decomposition of the IrF adsorbate to Ir and F adatoms on iridium (100) by rev-vdW-DF2 (remark: this method missed its lab check) → activation energy from the adsorbed reactant 1.42 eV
*RuCl2(CO)3 → *RuCl(CO)3 + *Cl on C2H5*-precovered Ru(0001), 3.9 C2H5* nm⁻², supercell area of 1.02 nm² by rev-vdW-DF2 (remark: this method missed its lab check on clean surfaces' barriers; the saddle has no imaginary mode on a rigid slab; the layer rearranges into a higher form than its reference, and a lower one may exist) → activation energy from the adsorbed reactant 0.33 eV, apparent activation energy relative to the gas-phase reactant -3.94 eV, transition-state energy relative to that on the clean surface, both referenced to the gas phase 0.86 eV